r2SCAN run on LiCmSe2 [I41/amd] finished: atomic volume = 24.6 Å³ per atom
r2SCAN with spin–orbit coupling run on Y(OH)Se [P21/m] finished: r2SCAN E_g w/ SOC = 2.51 eV
r2SCAN+rVV10 run on C11H15N3O6 [P-1] finished: conduction-band density-of-states effective mass = 15 m₀, effective density of states in the conduction band at 300 K = 1.4e+21 cm^-3, energy offset of the second conduction band from the first = 0.01 eV, hole density-of-states effective mass = 17 m₀, hole effective density of states (Nv) at 300 K = 1.8e+21 cm^-3, splitting of the top two valence bands = 0.58 eV
HSE06 run on CaCuP2O7 [P-1] finished: calculated electronic band gap = 4.19 eV
r2SCAN+rVV10 run on Fr3Cu3Ta2S8 [C2] finished: formation energy per atom = -1.14 eV per atom
r2SCAN+U run on Na2SrPuBr8 [P2/m] finished: width of the fully spin-polarized energy window below the VBM = 0.01 eV, opposite-spin conduction band edge above the CBM = 1.32 eV
r2SCAN+U run on DyNiO3 [Pnma] finished: n(Dy 5d) per atom summed over filled states = 1.2, mean energy of the filled dysprosium 5d states measured from the Fermi level = -3.61 eV, n(Ni 3d) per atom summed over filled states = 8.1, mean energy of the filled nickel 3d states measured from the Fermi level = -3.78 eV, n(O 2p) per atom summed over filled states = 5.0, mean energy of the filled oxygen 2p states measured from the Fermi level = -3.06 eV
r2SCAN+rVV10 run on K2Pd2UTe4 [C2/m] finished: shortest Pd–Te bond length = 2.66 Å, shortest U–Te bond length = 3.03 Å, shortest K–Te bond length = 3.46 Å